DFT results

- Au$_3$Ga(NO$_2$)$_4$(NO$_3$)$_{16}$(-111) slab (space group No. 2): r²SCAN+rVV10 surface energy 0.3 J/m2
- Y$_2$Co$_7$(0001) slab (space group No. 166), different surface termination: DFT-r2SCAN surface energy 1.7 J/m2
- Ti$_4$CuN$_2$(0001) slab (space group No. 166): DFT-r2SCAN surface energy 1.9 J/m2
- β-cadmium diphosphide(110) slab (space group No. 96): DFT-r2SCAN surface energy 0.7 J/m2
- mullite-type Al$_5$O$_6$(BO$_3$), (010) slab: DFT-r2SCAN surface energy 1.5 J/m2
- In$_3$SbTe$_3$(001) slab (space group No. 8): r²SCAN+rVV10 (remark: may be polar) surface energy 0.5 J/m2
- PrSnGe(010) slab (space group No. 63): r²SCAN+rVV10 surface energy 1.1 J/m2
- NiRh$_{14}$(101) slab (space group No. 136): DFT-r2SCAN surface energy 2.0 J/m2
- Zr$_3$Zn(112) slab (space group No. 139): DFT-r2SCAN surface energy 1.7 J/m2
- ZnGeTeO$_6$(110) slab (space group No. 102): DFT-r2SCAN surface energy 1.1 J/m2
- BaZn$_2$O$_3$(011) slab (space group No. 71): DFT-r2SCAN surface energy 0.8 J/m2
- Cd$_7$Pb$_2$(0001) slab (space group No. 166): DFT-r2SCAN surface energy 0.4 J/m2